Simulation summary

r2SCAN on HSE06 geometries run on InGaZnO4 (P2/m, No. 10), (Zn_Ga–Zn_Ga) defect complex, Ga and Zn ordered in rows, charge +1, spin 3/2, about Cs symmetry, nucleus: In with 6 O at 2.15 to 2.23 Å, 6.59 Å from the atom with the most spin (remark: the isotropic part lacks core polarization) finished: A_iso(¹¹⁵In) = -22.6 MHz, ¹¹⁵In dipolar hyperfine coupling T (A∥ = A_iso + 2T) = 0.29 MHz
PBEsol on HSE06 geometries run on bixbyite In2O3 (Ia-3), Ca on In's site, charge +1, spin 1, on the In site with 6 O at a mean 2.18 Å, about Ci symmetry, nucleus: In with 6 O at 2.11 to 2.24 Å, 2.23 Å from the atom with the most spin, mean of 2 alike (remark: a lower, rearranged state exists; the isotropic part lacks core polarization) finished: A_iso(¹¹⁵In) = -34.0 MHz, ¹¹⁵In dipolar hyperfine coupling T (A∥ = A_iso + 2T) = -1.14 MHz